First-principles data

The etch step Cl(g) → Cl (on the site's own Si), with the surface's Ge-Si parted (the first reaction of Cl• near the Si-Si back bond of (*Ge)(*Si)SiCl2; once the site has reacted with 1 Cl2; Ge in place of one of the site's Si neighbours) on Si(100)-(2×1), with one Cl on each dimer atom (1.18 nm² cell) was studied in r2SCAN+rVV10 (remark: includes the strain of a crowded layer), where its interatomic distance between the newly bonded Si and Cl atoms in the product equals 2.05 Å.